Simulation summary

Ir2TiCaSi [#119] was studied in DFT-r2SCAN, where its V_zz at the Ir nucleus equals -32.5 ×10²¹ V/m², its EFG asymmetry parameter η at the Ir site equals 0.69, its absolute value of the nuclear quadrupole coupling constant of iridium equals 642 MHz and its frequency of the uppermost Ir NQR line equals 345 MHz.
Within DFT-r2SCAN, Sn3Ir2Hf3 [#189] is found to have a V_zz at the Hf nucleus of 26.1 ×10²¹ V/m², an EFG asymmetry parameter η at the Hf site of 0.20, an absolute value of the nuclear quadrupole coupling constant of hafnium of 2123 MHz, a frequency of the uppermost Hf NQR line of 453 MHz, a V_zz at the Ir nucleus of 12.3 ×10²¹ V/m² and an EFG asymmetry parameter η at the Ir site of 0.00.
AuBa2 [#12] was studied in r2SCAN+rVV10, where its total magnetic moment per atom equals 0.00 μB per atom.
O_F in strontium nitride fluoride [#227] was studied in r2SCAN with HSE06 band edges (remark: further charges may be stable), where its (0/-1) level relative to the valence band maximum equals 0.75 eV and its (0/-1) level's depth below the conduction band minimum equals 1.70 eV.
N on O's site next to Sr on Zr's site in monoclinic ZrO2 [P21/c] was studied in DFT-r2SCAN (remark: N_O–Sr_Zr(0) is lower with its parts further apart), where its (+2/0) level relative to the valence band maximum equals 1.21 eV and its (0/-1) level relative to the valence band maximum equals 1.59 eV.
Within DFT-r2SCAN, the 193Ir Mössbauer effect in Sn4Pt3Ir [#10] is found to have a nuclear quadrupole splitting of Ir of -3.14 mm/s, a V_zz at the Ir nucleus of -20.2 ×10²¹ V/m² and an EFG asymmetry parameter η at the Ir site of 0.21.
Within r2SCAN+rVV10, NH4F·NH3 [#29] is found to have a r.m.s. amplitude of vibration of nitrogen parallel to the a axis at 298 K of 0.189 Å, an rms displacement u_rms of N along [010] at T = 298 K of 0.187 Å, an rms vibrational amplitude of nitrogen in the c direction at 298 K of 0.190 Å, a r.m.s. amplitude of vibration of hydrogen parallel to the a axis at 298 K of 0.225 Å, an rms displacement u_rms of H along [010] at T = 298 K of 0.226 Å and an rms vibrational amplitude of hydrogen in the c direction at 298 K of 0.224 Å.
Within DFT-r2SCAN, amorphous Sb27Se38Te35 is found to have an ε(0) of 28.383.
Within r2SCAN + spin-orbit coupling, AgBaTeF [#129] is found to have an intrinsic carrier concentration at 900 K of 2.8e+14 cm^-3.
AuLi2Rb3F9 [#164] was studied in DFT-r2SCAN, where its V_zz at the Au nucleus equals 33.0 ×10²¹ V/m² and its EFG asymmetry parameter η at the Au site equals 0.01.
Within HSE06 + spin-orbit coupling, positive charge carriers (holes) in Sc2Pd2O7 [#227] (remark: The holes are so heavy that they may hop rather than move in bands, which the calculation assumes) is found to have a 900 K Seebeck coefficient when doped to 1e+18 carriers per cubic centimeter of 939 μV K⁻¹, a 900 K Seebeck coefficient when doped to 1e+19 carriers per cubic centimeter of 741 μV K⁻¹, a 900 K Seebeck coefficient when doped to 1e+20 carriers per cubic centimeter of 542 μV K⁻¹ and a 900 K Seebeck coefficient when doped to 1e+21 carriers per cubic centimeter of 344 μV K⁻¹.
Cr_Zn in ordered Cd0.2Zn0.8O [#119] (site multiplicity 4, Wyckoff letter e, coordinates 0 0 0.39) was studied in r2SCAN with HSE06 band edges (remark: further charges may be stable), where its (+3/+2) level relative to the valence band maximum equals 0.10 eV.
Within r2SCAN+rVV10 with HSE06 band edges, Fddd Ag2SO4(011) on Pnma Bi2S3(100) (remark: this method missed its lab check) is found to have a conduction-band edge of the film above that of the substrate of 1.65 eV.
In experiments on ZrNiSn (F-43m), the band gap is 0.66 eV (half-Heusler, single crystal, ARPES). half-Heusler ZrNiSn [F-43m] (on the r2SCAN structure) was studied in G0W0@PBE, where its computed energy band gap equals 0.53 eV.
Within DFT-r2SCAN, LiH2C5O4 [#2] (absolute temperature 300 K) is found to have an intragranular κ_lat along the a axis (grain size 100 nm) of 1.3 W m⁻¹ K⁻¹, a lattice thermal conductivity along the b axis within a single 100 nm grain of 2.3 W m⁻¹ K⁻¹ and an intragrain lattice thermal conductivity along c for a grain size of 100 nm of 1.2 W m⁻¹ K⁻¹.
Within DFT-r2SCAN, Zn6IrCa2 [#164] is found to have a V_zz at the Ir nucleus of -0.80 ×10²¹ V/m² and an EFG asymmetry parameter η at the Ir site of 0.00.